DFT results

MACE-MPA-0 (machine-learned potential) predicts that BaAgZn₂Ga intermetallic [Imm2] (external pressure of 2 GPa) has an atomic volume of 22.3 Å³ per atom. PBEsol gives the indium gallium phosphide InGa₅P₆ [P3m1] (remark: doubtful) an average ε∞ of 10.54, a lattice thermal conductivity at 300 K, averaged over x, y and z of 44.40 W/m-K, a κph(300 K) perpendicular to the c axis of 52.44 W/m-K, a c-axis lattice thermal conductivity at 300 K of 28.32 W/m-K, an isotropic average of the lattice thermal conductivity tensor at 300 K in the absence of isotopic disorder of 47.20 W/m-K and an isotropically averaged refractive index n(λ → ∞) of 3.246. N12 gives zincblende CdSe [F4̄3m] (-3% strain applied along the [110] axis) a min. optical phonon freq. at Γ (imag. as negative) of 162.6 cm^-1. HSE06 gives the zirconium niobium antimonide ZrNbSb [I4/mmm] (+2% (100) biaxial strain) a calculated energy gap of 0.00 eV. BEEF-vdW gives MnRh2 [C2/m] (remark: not the ground state) a net magnetization of 1.07 μB per atom. MACE-MPA-0 (machine-learned potential) predicts that the tin lead silicide Sn₃Pb₃Si₂ [P3m1] has a min. optical phonon freq. at Γ (imag. as negative) of 14.29 cm^-1. PBEsol gives Ti4AuC2S [P-6m2] (on the lattice of V4AuC2S) a ρph(300 K) in the ab plane of 45.28 μΩ-cm, a phonon-limited electrical resistivity ρc at 300 K of 41.72 μΩ-cm, an electron-phonon coupling strength λ of 0.619 and an electron mean free path λ (300 K) of 4.019 nm. SevenNet-l3i5+D3(BJ) (machine-learned potential) gives the barium calcium bismuth fluoride BaCaBiF [P4/nmm] a bulk modulus B0 of 29 GPa. PBEsol predicts that the gallium aluminum nitride GaAl₂N₃ [P4/nmm] (-2.4% (110) biaxial strain) has an E_strained − E_unstrained of 15.26 meV atom⁻¹ and a mean in-plane stress (negative in compression) of -12.27 GPa. r2SCAN predicts that SrTeF₆ [Fm3̄m] (lattice parameters set to CaTeF₆ values) has a calculated Eg (direct) of 4.780 eV. revTPSS predicts that AuPt2Zn [P4/mmm] has a calculated energy gap of 0.00 eV. rev-vdW-DF2 gives PdO2 [P63mc] an elastic modulus C33 of 45.77 GPa, an elastic modulus C44 of 15.13 GPa and a Poisson's ratio (Hill) of 0.260.